First-principles data

Task: estimate the RPBE//rev-vdW-DF2 result for SiBr3N(CH3)2 on a tetragonal MoSi2(110) surface terminated by both Mo and Si atoms (remark: the same calculation in rev-vdW-DF2 missed its lab check; an adsorbate has partly split).
Answer: chemisorption or physisorption energy (negative if bound) -0.61 eV and formation energy with respect to gaseous CH4, NH3, SiH4, HBr and H2 -0.69 eV

Q: What does transition-state theory on rev-vdW-DF2//r2SCAN+rVV10 give for the reaction GeCl3* + H* → GeCl2* + HCl(g) (elimination from an adsorbed fragment; the group's Cl leaves with the other site's H) at two bonded surface atoms (Si-GeCl3 and Si-H) on otherwise H-covered Si(110) (1.25 nm² cell) (remark: not checked against measurements; the saddle may be that of another motion)?
A: The log₁₀(k/s⁻¹) for barrier crossing at 400 °C is -1.7, the log₁₀(k/s⁻¹) for barrier crossing at 600 °C is 2.0, the log₁₀(k/s⁻¹) for barrier crossing at 800 °C is 4.3 and the log₁₀(k/s⁻¹) for barrier crossing at 1000 °C is 5.9.

Q: What does PBE0-D3(BJ)/SMD//B3LYP-D4 with no outer waters give for the aqueous conversion of [Y(SO4)(OH)(H2O)6] (dodecahedral, singlet, ligand bound by 1 sulfuryl O) to [Y(SO4)(OH)(H2O)4] (pentagonal bipyramidal, singlet, ligand bound by 2 sulfuryl O) (balanced by liquid water; ligand, in any protonation state: sulfate) (remark: not checked against measurements)?
A: The standard free energy change ΔG° at 25 °C is -3.4 kJ mol⁻¹.

Task: estimate the rev-vdW-DF2 result for a single Zr dopant replacing a host atom 1.2 Å under the Cu(110) surface.
Answer: signed vertical distance of Zr above the clean slab's top atoms -0.85 Å, Zr off-centering distance 0.31 Å, Zr–Cu nearest-neighbour distance 2.60 Å, Bader net atomic charge Q(Zr) 1.36 e and maximal displacement magnitude among host atoms 0.32 Å

Task: estimate the HSE06 on r2SCAN geometries result for an O atom (bonded to 1 Ga and 2 Zn; 3.83 Å from the defect) at an O vacancy with one H 3.4 Å away (charge +1; as H on metal; the missing O was bonded to 2 Ga and 1 Zn; the metals nearest to the vacant site are Ga at 1.7 Å, Ga at 2.0 Å, Zn at 2.1 Å, Ga at 3.3 Å and Zn at 3.4 Å) in amorphous Ga-Zn mixed oxide with a molar Ga-to-Zn ratio of 2:1 (remark: such values missed their lab check; a learned potential made the glass).
Answer: ¹⁷O QCC (C_Q) 5.78 MHz

Q: What does DD-PBE0 on HSE06 geometries give for the (Al_Sn–Ta_Sn) defect complex in rutile tin dioxide (P42/mnm, #136) (charge +1, spin 1/2, about Cs symmetry, nucleus: Sn with 6 O at 2.05 to 2.10 Å, 4.64 Å from the atom with the most spin, mean of 2 alike) (remark: the isotropic part lacks core polarization)?
A: The isotropic ¹¹⁹Sn hyperfine coupling constant A_iso is 28.6 MHz and the axial component b of the tin-119 hyperfine tensor (A∥ = A_iso + 2b) is -1.57 MHz.

Task: estimate the RPBE result for intergranular diffusion of F along the Σ5 (210)[001] symmetrical tilt boundary in fcc Ir (remark: the same calculation in r2SCAN missed its lab check).
Answer: energy change on segregation from the lowest-energy site in bulk Ir (negative if energetically favourable) -1.34 eV

Q: What does rev-vdW-DF2 give for the elementary step SiHCl3* → SiHCl2* + Cl* on RuSi(110) (CsCl structure, Ru/Si termination) precovered with 12.3 O nm⁻² (supercell area of 0.97 nm²) (remark: this method missed its lab check on clean surfaces' barriers; the surface itself rearranges; the layer rearranges into a lower form than its reference; the layer has a lower arrangement that the search missed; the barrier may be too high, as the path starts above the reactants' lowest state; counts from the reactant's rearranged layer; the top may be too high, as its layer is in a higher form than the reactant's; the search may have missed a lower arrangement of the layer; may include a further rebuilding of the surface)?
A: The transition-state energy relative to the adsorbed reactant is 3.03 eV.

Q: What does HSE06+rVV10 on r2SCAN+rVV10 geometries give for one Cr atom on a suspended 1H-MoS2 monolayer having a single upper-face S vacancy, with 2% biaxial tensile strain (remark: the same calculation in r2SCAN+rVV10 missed its lab check; the top is a crossing of two electronic states)?
A: The energy of the transition state for crossing the sheet, with the free atom as zero is 1.08 eV and the energy change from an adatom on the pristine sheet to the transition state for crossing the sheet is 2.58 eV.

Task: estimate the RPBE result for C diffusion along the (21-31) twin boundary in hcp Ru (remark: the same calculation in r2SCAN missed its lab check).
Answer: activation energy Q for diffusion parallel to [-12-1-3], incl. any defect formation 0.38 eV, activation energy including any defect formation (in the plane, perpendicular to [-12-1-3]) 1.20 eV, activation energy in the easiest direction minus the bulk value -1.01 eV and Q_gb,min − Q_bulk + E_seg -2.27 eV

Task: estimate the r2SCAN-D4//ωB97X-D3(BJ) result for the gas-phase dissociative electron attachment e⁻ + Co(NH2)(cod) → Co(cod) + NH2⁻ (cod: 1,5-cyclooctadiene) (remark: not checked against measurements).
Answer: thermodynamic threshold energy at 0 K 2.52 eV

Task: estimate the LAK on r2SCAN geometries result for an O atom (bonded to 4 In; 3.43 Å from the defect) at interstitial H (charge -1; as a hydroxyl; nearest metals In at 2.7 Å, Zn at 2.7 Å, Ga at 2.8 Å, Zn at 2.8 Å and Zn at 3.3 Å) in In-Ga-Zn oxide (amorphous, 5:1:6 metal atomic ratio) (remark: such values missed their lab check; a learned potential made the glass; it may ionize in a larger cell; metals trap two of the electrons, and in HSE06 such forms are almost never as stable as charge +1; the sign means little, as η is near 1).
Answer: ¹⁷O QCC (C_Q) 2.09 MHz

Q: What does r2SCAN with HSE06 band edges give for the I_Sb defect in Al8SbAs7 (F-43m, #216) (ordered structure, atoms exchanged with the bulk elements) (remark: not checked against measurements)?
A: The formation energy with the Fermi level at midgap is 0.90 eV and the stable charge state q at midgap E_F is 2 e.

Q: What does r2SCAN+rVV10 give for Be:HfO2 in the non-polar Pbcn phase, with Be on 3.12% of cation sites and compensating V_O on 1.56% of O sites (epitaxial constraint: polar phase (001), biaxial strain -2%, orientation of lowest energy for this phase, 1 SQS, Hf31BeO63) (remark: not checked against measurements)?
A: The smallest of the three pseudocubic lattice parameters is 4.932 Å, the second-longest pseudocubic lattice parameter is 5.127 Å and the pseudocubic long-axis length is 5.696 Å.

Task: estimate the DFT (PBEsol) result for the band of the antisymmetric Zn-O stretch of O bonded to Hf and two Zn (one mode per cell) at the reacting site before the step O-HfCl3* + H2O → O-HfCl2(OH)* + HCl (earlier: HfCl4 binds at O-H and loses Cl as HCl) on a-InGaZnO4 with 6.9 surface OH sites per nm² (1.2 nm² surface cell) (remark: one small patch, and a learned potential made the glass; other bonds also changed, which the equation doesn't show).
Answer: avg. bond length (stretching bonds) 1.965 Å

Task: estimate the optB88-vdW//rev-vdW-DF2 result for RhCl(CO)2(a) + BH2(a) → Rh(CO)2(a) + BH2Cl(a) on a Rh(100) surface (remark: the same calculation in rev-vdW-DF2 missed its lab check; only an estimate, as no saddle converged; further bonds break past the saddle).
Answer: activation energy relative to the separately adsorbed reactants 1.07 eV

Q: What does transition-state theory on RPBE//r2SCAN+rVV10 give for the etch step (*N)SiF3 + H2O(g) → *NH + SiF3(OH)(g) (H2O breaking the last Si-N back bond; once the site has reacted with 2 HF) on β-phase Si3N4 (0001) surface functionalized with fluorine at 6.0 atoms/nm² and NH at 6.0 groups/nm² (cell area 1.50 nm²) (remark: r2SCAN+rVV10 missed its lab check on barriers)?
A: The log₁₀ of the barrier-crossing rate (s⁻¹ per free site) from the gas phase at 25 °C and 1 Torr is -20.4, the log₁₀ of the barrier-crossing rate (s⁻¹ per free site) from the gas phase at 250 °C and 1 Torr is -10.9 and the log₁₀ of the barrier-crossing rate (s⁻¹ per free site) from the gas phase at 600 °C and 1 Torr is -5.7.

Q: What does ωB97M-V/C-PCM//B3LYP-D4 give for the hydrolytic cleavage of the Si-O bond in aqueous Si(CH3)(OH)2-OSiH3 (a cluster representing a low-k OSG dielectric) (1 additional explicit water molecule(s), neat water, direct mechanism without adduct) (remark: this method missed its lab check)?
A: The Δ‡G at 25 °C (greatest increase from the reactants or any preceding local minimum) is 131.1 kJ mol⁻¹ and the log₁₀(k_TST/s⁻¹) per bond (pure H₂O, 25 °C) is -10.2.

Task: estimate the r2SCAN + transition-state theory with a kT/h prefactor result for a threefold-coordinated Si atom bonded to two Ge and one O close to the interface between a HfO2/SiO2 bilayer and Si0.75Ge0.25(001) epitaxially strained to Si (0.4 Å into the Si0.75Ge0.25 from interface 4, the lower (001) face of Si0.75Ge0.25 against SiO2, total charge +1, reaction: Si-H → H in one of that atom's back bonds) (remark: one path at one site in one model; a carrier stays in the bands, so the reacting atoms have another charge; the same calculation in HSE06 missed its lab check).
Answer: log10(k_f/s⁻¹) with zero-point energy correction at 125 °C -10.4 and log10(k_f/s⁻¹) with zero-point energy correction at 400 °C -0.7

Q: What does LAK on r2SCAN geometries give for an O atom (bonded to 4 Zn; 2.00 Å from the defect) at interstitial H (charge -1; as a hydroxyl; nearest metals Zn at 2.2 Å, In at 2.5 Å, Zn at 2.5 Å, Zn at 2.6 Å and Zn at 2.7 Å) in amorphous In-Zn oxide (In:Zn = 1:2) (remark: such values missed their lab check; a learned potential made the glass; it may ionize in a larger cell; metals trap two of the electrons, and in HSE06 such forms are almost never as stable as charge +1; includes a lasting rearrangement of the glass)?
A: The ¹⁷O QCC (C_Q) is -2.97 MHz.

Q: What does rev-vdW-DF2 give for solid Mn(C13H19)(CO)2 (C13H19 has SMILES C=CCCc1c(C)c(C)c(C)[c-]1C) (molecular crystal, space group P21/c, 4 formula units per primitive cell, hypothetical packing copied from the Re analogue)?
A: The mean distance between bonded manganese and carbon atoms is 2.062 Å, the closest approach of oxygen and hydrogen atoms in different molecules is 2.39 Å, the shortest nonbonded H...H distance between molecules is 2.12 Å and the closest approach of carbon and hydrogen atoms in different molecules is 2.77 Å.

Task: estimate the r2SCAN on HSE06 geometries result for the (Ti_Mg–V_Mg) defect complex in B1 magnesium oxide (charge +2, spin 1, about C2v symmetry, nucleus: O with 6 Mg at 2.08 to 2.14 Å, 2.95 Å from the atom with the most spin, mean of 4 alike) (remark: HSE06, which gave the structure, may spread the hole too far).
Answer: ¹⁷O nuclear quadrupole coupling e²Qq/h -0.72 MHz and Voronoi spin population of the atom 0.035 electrons

Task: estimate the HSE06-D3(BJ) on r2SCAN+rVV10 geometries result for AbC/AbC-stacked HfSSe over HfSe2 (Se, Hf and S planes from the bottom up) (stacking written from the bottom layer up, anion sites capitalized, lattice mismatch fully accommodated by strain) (remark: not checked against measurements).
Answer: electrostatic potential difference (vacuum above minus vacuum below) 62.5 mV

Task: estimate the r2SCAN meta-GGA result for an O vacancy near the SiO2/polar-Al0.25Ga0.75N interfaces (2.7 Å into amorphous SiO2 from interface 2 (N face, (000-1), of Al0.25Ga0.75N), site bonded to 2 Si, E_F at the Al0.25Ga0.75N VBM, relative to O2 molecules) (remark: one site in one model; includes a wider rearrangement of the stack; not converged with the cell's size; not checked against measurements).
Answer: formation energy for a defect charge of +2 0.15 eV

Q: What does r2SCAN+rVV10 give for the reaction Si-O + NH3 → Si-NH2 + H-O of one molecule with one Si-O bond in densified vitreous SiO2 (for one representative 1.62 Å Si–O bond, attacked Si coordinated by 4 O, leaving O by 2 Si, Si–O–Si angle 125°) (remark: the glass is a bond-switching model; other bonds change too)?
A: The ZPVE contribution to the reactant-complex energy (w.r.t. the infinitely separated molecule and glass) is 0.20 eV and the ΔZPE of reaction (vs. free molecule + bare glass) is 0.16 eV.

Q: What does harmonic transition-state theory on RPBE//rev-vdW-DF2 give for the elementary step Si3H8* → SiH3SiHSiH3* + H* on the Si-precovered (15.8 per nm²) Si-terminated PtSi(011) surface, axes b < a < c (supercell area of 1.58 nm²) (remark: the surface itself rearranges; the layer rearranges into a lower form than its reference; an adsorbed state may be short-lived; the search may have missed a lower arrangement of the layer)?
A: The common logarithm of the rate constant of the back reaction in s⁻¹ per site, at 300 °C and unit coverages is -3.8.

Task: estimate the RPBE//rev-vdW-DF2 result for the reaction Mo(CH2CHCH2)Cp(CO)2* → Mo(CH2CHCH2)Cp(CO)* + CO* on Mo(321) precovered with 1.8 CH2CHCH2 per nm² (supercell area of 1.67 nm²) (remark: the layer rearranges into a higher form than its reference, and a lower one may exist; the search may have missed a lower arrangement of the layer).
Answer: E_TS − E(gas-phase reactant) -0.93 eV and ΔE_TS relative to the clean surface (gas-phase reference for both) 1.05 eV

Task: estimate the RPBE on rescaled r2SCAN geometries result for a free-standing (111) nanofilm (thickness 0.94 nm) of scandium trialuminide (Pm-3m, #221) (4-layer slab at 300 K, current in the [10-1] direction) (remark: not checked against measurements).
Answer: σ/σ_bulk (same constant τ) 0.371

Task: estimate the r2SCAN+rVV10 result for one Sr atom on a free-standing trigonal-prismatic (1H) MoTe2 monolayer missing one Te atom from its upper face (adsorbed from above).
Answer: QTAIM charge of Sr 1.42 e, atomic moment of strontium by Hirshfeld analysis 0.12 μB, net spin magnetization 2 μB, shortest Sr-Mo distance 3.33 Å and shortest Sr-Te distance 3.52 Å

Q: What does ωB97X-D3(BJ) give for gaseous Si(OMe)3(Me-amd)⁺ (doublet, cation of: (N,N'-dimethylacetamidinato)trimethoxysilane)?
A: The vibrational zero-point energy is 7.128 eV.

Q: What does DFT-LDA give for (Al, W):HfO2, antipolar orthorhombic Pbca, Al/(all cations) = 12.5%, W/(all cations) = 6.25% (cell and ions relaxed to zero stress, single Hf26Al4W2O64 SQS cell) (remark: not checked against measurements)?
A: The smallest of the three pseudocubic lattice parameters is 4.901 Å, the second-longest pseudocubic lattice parameter is 4.958 Å and the pseudocubic long-axis length is 5.127 Å.

Q: What does DFT (PBEsol) give for the band of the symmetric Ru-C stretch of C bonded to O and Ru (mixed with the symmetric Ru-C stretch of C bonded to three C and Ru; skeletal bend at C bonded to three C and Ru; one mode per cell) at the reacting site after the step Ru(dmbd)(CO)3 → Ru(dmbd)(CO)2* + CO (dmbd = 2,3-dimethylbutadiene) on hydroxylated α-Al2O3(0001), with 15.3 bridging OH per nm² (1.4 nm² cell) (remark: such values missed their lab check in r2SCAN+rVV10; the product may have lower forms)?
A: The harmonic frequency ω is 486 1/cm.